PBEsol gives UZrC2 in R-3m a magnetic moment of 0.00 μB per atom.

r2SCAN gives V4AlGeC2 in P-6m2 a magnetic moment of 0.00 μB per atom.